Simulation summary

compound	symmetry	case	method	remark	result
rhombohedral Zn4MgSSe4	R3m, No. 160	-	PET-OMat-S (machine-learned potential)	without LO-TO splitting	highest phonon wavenumber at q = 0 (without LO–TO splitting) 326 1/cm
trigonal SnSi5C6	P3m1, No. 156	neutral carbon vacancy (VC) (site 3 of 6), 36-atom cell	DFT-r2SCAN	doubtful	net μ_spin per cell 0.408 Bohr magnetons; maximum atom-resolved spin moment 0.041 Bohr magnetons